rhombohedral CoPtF<sub>6</sub>(10-10) surface (space group R-3), t<sub>film</sub> = 4.3 Å | GGA-PBEsol | calculated bandgap: 0.00 eV
triclinic La<sub>6</sub>BiAs<sub>3</sub>Te<sub>2</sub> (space group P-1), neutral Te antisite on the As site (site 2 of 2), 36-atom simulation cell | DFT-LDA | density of states within about 0.4 eV of the Fermi energy: 0.378 states/eV per atom
Li2NiO2, (0001) film, about 10 Å thick, with Ag for the outermost Li | PBEsol+SOC | magnetic moment: 0.32 μB per atom
Cu (copper), substitutional Be, 6.25% Be doping | GGA-PBEsol | density of states within about 0.4 eV of the Fermi energy: 0.302 states/eV per atom
monoclinic CO<sub>2</sub> (carbon dioxide) (space group C2) | mBJ | effective mass of electrons: 2.39 mₑ
SrNiAl2 (space group R3m) | r²SCAN | density of states within about 0.2 eV of the Fermi energy: 0.602 states/eV per atom | avg. Fermi velocity v<sub>F</sub>: 4.357 10⁵ m/s
Cs2CuMnCl6 (space group I4/mmm), (100) surface, 14.4 Å film | HSE | max. atomic spin moment m<sub>s</sub>: 4.497 μB
tetragonal PbTiO3 (space group P4mm), Sb substituting for Ti, 1 in 8 | DFT-LDA (remark: doubtful) | net spin magnetization integrated over the cell: 0.001 μB | max. atomic spin moment m<sub>s</sub>: 0.001 μB